Computed values

Sc6Sn2N (Fm-3m); r2SCAN meta-GGA; D_calc: 4.78 g/cm^3; ΔE vs. competing phases: 35 meV per atom; cohesive energy of the solid: 4.85 eV/atom; N(EF): 0.61 per eV per atom
rhombohedral Pt10In3Sn3 (R3m); r2SCAN meta-GGA; D_calc: 14.26 g/cm^3; ΔE vs. competing phases: 129 meV per atom; cohesive energy of the solid: 5.02 eV/atom; N(EF): 0.61 per eV per atom
alpha-Zn3P2; r2SCAN meta-GGA; D_calc: 4.69 g/cm^3; ΔE vs. competing phases: -73 meV per atom; cohesive energy of the solid: 2.51 eV/atom [observed: density = 4.55 g/cm³ (tetragonal, 286 K)]
monoclinic PbYTaO6 (P2/c); r2SCAN meta-GGA; D_calc: 8.27 g/cm^3; cohesive energy of the solid: 6.23 eV/atom
hexagonal Sr2CdSiF2 (P6_3/mmc); r2SCAN meta-GGA; D_calc: 4.47 g/cm^3; ΔE vs. competing phases: 97 meV per atom; cohesive energy of the solid: 4.09 eV/atom
cubic Hf7SiO16 (F-43m); r2SCAN meta-GGA; D_calc: 9.85 g/cm^3; cohesive energy of the solid: 7.57 eV/atom
orthorhombic BeGeN2 (Pna2_1); r²SCAN+rVV10; D_calc: 4.95 g/cm^3; ΔE vs. competing phases: -177 meV per atom; cohesive energy of the solid: 5.19 eV/atom
epsilon-NiIn (P6/mmm); r2SCAN meta-GGA; D_calc: 8.46 g/cm^3; ΔE vs. competing phases: -33 meV per atom; cohesive energy of the solid: 3.75 eV/atom; N(EF): 0.42 per eV per atom
monoclinic BiScHf2O8 (P2); r2SCAN meta-GGA; D_calc: 8.22 g/cm^3; ΔE vs. competing phases: 35 meV per atom; cohesive energy of the solid: 6.43 eV/atom
orthorhombic Ca2PbTiO6 (Pmn2_1); GGA-PBEsol; D_calc: 5.84 g/cm^3; ΔE vs. competing phases: 42 meV per atom
NaSi5N7 (P63mc); r2SCAN meta-GGA; D_calc: 3.46 g/cm^3; ΔE vs. competing phases: 218 meV per atom; cohesive energy of the solid: 5.49 eV/atom
tetragonal Ta4NiP (P4/nbm); r2SCAN meta-GGA; D_calc: 14.60 g/cm^3; ΔE vs. competing phases: -84 meV per atom; cohesive energy of the solid: 7.28 eV/atom; N(EF): 0.65 per eV per atom